Simulation summary

r2SCANh run on triclinic Li16MnS32Tl15Zn16 (P1) (remark: the magnetic order is undecided) finished: maximum magnetic moment on an individual atom = 4.71 μ_B, μ0M = 0.04 T
r2SCANh run on Lu8Bi7SiO32 (C2) (remark: the magnetic order is undecided) finished: maximum magnetic moment on an individual atom = 0.23 μ_B, μ0M = 0.02 T
r2SCAN+U run on triclinic Ba8Cr7F40La (P1) (remark: the magnetic order is undecided) finished: maximum magnetic moment on an individual atom = 2.38 μ_B, μ0M = 0.04 T, energy gain of the FM state over the most stable alternative spin configuration = -1 meV per magnetic atom
r²SCAN run on monoclinic B16MnP16Si31 (C2) (remark: the magnetic order is undecided) finished: maximum magnetic moment on an individual atom = 3.19 μ_B, μ0M = 0.04 T, energy gain of the FM state over the most stable alternative spin configuration = 0.0 meV per magnetic atom
r²SCAN run on tetragonal AlNi6Si (P4/mmm) finished: maximum magnetic moment on an individual atom = 0.26 μ_B, μ0M = 0.17 T, absolute value of the spin polarization at EF = 72 %, energy gain of the FM state over the most stable alternative spin configuration = 11 meV per magnetic atom
r²SCAN run on trigonal MnN36W18Zn17 (P-3m1) (remark: the magnetic order is undecided) finished: maximum magnetic moment on an individual atom = 4.07 μ_B, μ0M = 0.08 T, energy gain of the FM state over the most stable alternative spin configuration = -1 meV per magnetic atom
r²SCAN run on Sc2VTe4 (C2/m) finished: maximum magnetic moment on an individual atom = 2.50 μ_B, μ0M = 0.00 T, energy gain of the FM state over the most stable alternative spin configuration = -23 meV per magnetic atom
r2SCAN+rVV10 run on monoclinic O4VZr (P2/c) (remark: the magnetic order is undecided) finished: maximum magnetic moment on an individual atom = 0.76 μ_B, μ0M = 0.19 T, energy gain of the FM state over the most stable alternative spin configuration = -1 meV per magnetic atom
HSE06 run on orthorhombic Ag7Cr8CuHf8S32 (Fmm2) (remark: the magnetic order is undecided) finished: maximum magnetic moment on an individual atom = 2.88 μ_B, μ0M = 0.00 T, energy gain of the FM state over the most stable alternative spin configuration = -7 meV per magnetic atom
r2SCANh run on Sr16Ge7RuO32 (P1) finished: maximum magnetic moment on an individual atom = 0.98 μ_B, μ0M = 0.03 T
r²SCAN run on orthorhombic chrome carbide (Cmcm) finished: maximum magnetic moment on an individual atom = 1.16 μ_B, μ0M = 0.00 T, absolute value of the spin polarization at EF = 0.00 %, energy gain of the FM state over the most stable alternative spin configuration = -62 meV per magnetic atom
r2SCAN+U+rVV10 run on trigonal H2Mg4NiO6 (P-3) (remark: the magnetic order is undecided) finished: maximum magnetic moment on an individual atom = 1.70 μ_B, μ0M = 0.21 T, energy gain of the FM state over the most stable alternative spin configuration = 0.0 meV per magnetic atom